Simulation summary

monoclinic In3Ga3N2As4 (space group Pm) by MACE-MPA-0 (machine-learned potential) → frequency of the lowest Γ-point optical mode (negative values denote imaginary frequencies) 46.71 cm⁻¹
2H-indium monoarsenide by GFN1-xTB (tight binding) → frequency of the lowest Γ-point optical mode (negative values denote imaginary frequencies) 14.62 cm⁻¹
monoclinic ordered Ge0.125Si0.875 (space group Cm), at a pressure of 1.5 GPa by GFN1-xTB (tight binding) → frequency of the lowest Γ-point optical mode (negative values denote imaginary frequencies) 78.91 cm⁻¹
cubic ordered InP0.25As0.75 (space group P-43m), under uniaxial strain of +1.6% in the [111] direction, other dimensions fixed by PET-OMAD-S (machine-learned potential) → frequency of the lowest Γ-point optical mode (negative values denote imaginary frequencies) 53.23 cm⁻¹
Co5Mo3 (space group R32) by PET-OMat-S (machine-learned potential) → frequency of the lowest Γ-point optical mode (negative values denote imaginary frequencies) 98.72 cm⁻¹
rhombohedral ordered HgS0.5Se0.5 (space group R-3m) by GGA-PBE → frequency of the lowest Γ-point optical mode (negative values denote imaginary frequencies) -114.5 cm⁻¹
NaTl-type LiCd (space group Fd-3m) by WC → frequency of the lowest Γ-point optical mode (negative values denote imaginary frequencies) 131.1 cm⁻¹
Ge3Si7 (space group Imm2) by GFN1-xTB (tight binding) → frequency of the lowest Γ-point optical mode (negative values denote imaginary frequencies) 74.40 cm⁻¹
monoclinic PbGeSi4N8 (space group Pm) by PET-MAD-S 1.6 (machine-learned potential) → frequency of the lowest Γ-point optical mode (negative values denote imaginary frequencies) 61.43 cm⁻¹
1T-hafnium(IV) sulfide, +3.38% shear, axes [1-100] and [11-20] by LDA → frequency of the lowest Γ-point optical mode (negative values denote imaginary frequencies) 149.7 cm⁻¹
cubic PtCoSi (space group F-43m) by GGA-PBEsol → frequency of the lowest Γ-point optical mode (negative values denote imaginary frequencies) 232.7 cm⁻¹
trigonal ordered In0.5Ga0.5P (space group P3m1), +4.5% shear, axes [11-20] and [1-100] by GGA-PBEsol → frequency of the lowest Γ-point optical mode (negative values denote imaginary frequencies) 59.44 cm⁻¹
antiperovskite Ca3PbO (space group Pm-3m), ε_[110] = +2%, uniaxial by MACE-MPA-0 (machine-learned potential) → frequency of the lowest Γ-point optical mode (negative values denote imaginary frequencies) 78.81 cm⁻¹
rhombohedral CuCo2Ni (space group R-3m) by PET-OMat-S (machine-learned potential) → frequency of the lowest Γ-point optical mode (negative values denote imaginary frequencies) 94.54 cm⁻¹
arsenolite (diarsenic trioxide) (space group Fd-3m) by rev-vdW-DF2 → frequency of the lowest Γ-point optical mode (negative values denote imaginary frequencies) 80.83 cm⁻¹
monoclinic In4NPAs2 (space group Cm) by LDA → frequency of the lowest Γ-point optical mode (negative values denote imaginary frequencies) 31.18 cm⁻¹
monoclinic FeCoB (space group Cm) by PET-OMat-S (machine-learned potential) → frequency of the lowest Γ-point optical mode (negative values denote imaginary frequencies) 156.9 cm⁻¹
rhombohedral ordered PbS0.5Se0.5 (space group R-3m), +3% (11-20) biaxial strain by GGA-PBEsol → frequency of the lowest Γ-point optical mode (negative values denote imaginary frequencies) -31.35 cm⁻¹
BaSrZr2S6 (space group P-6m2) by MACE-MPA-0 (machine-learned potential) → frequency of the lowest Γ-point optical mode (negative values denote imaginary frequencies) -101.5 cm⁻¹
trigonal ordered Mg0.5Zn0.5O (space group P3m1), +4.5% shear, axes [1-100] and [11-20] by rigid-ion Morse (force field) → frequency of the lowest Γ-point optical mode (negative values denote imaginary frequencies) 129.7 cm⁻¹
hexagonal ordered ReS0.5Se1.5 (space group P-6m2) by PBE+D3(BJ) → frequency of the lowest Γ-point optical mode (negative values denote imaginary frequencies) 17.47 cm⁻¹
Ru3Co5 (space group Pmm2) by MACE-MPA-0 (machine-learned potential) → frequency of the lowest Γ-point optical mode (negative values denote imaginary frequencies) 115.8 cm⁻¹
tetragonal WCrO6 (space group P4mm) by PET-OMat-S (machine-learned potential) (remark: doubtful: it relaxed to a cell whose proportions differ from the given one's by over 8%) → frequency of the lowest Γ-point optical mode (negative values denote imaginary frequencies) -170.0 cm⁻¹
tetragonal AgO4I (space group I-42m), +0.5% (001) biaxial strain by MACE-MPA-0+D3(BJ) (machine-learned potential) → frequency of the lowest Γ-point optical mode (negative values denote imaginary frequencies) 66.13 cm⁻¹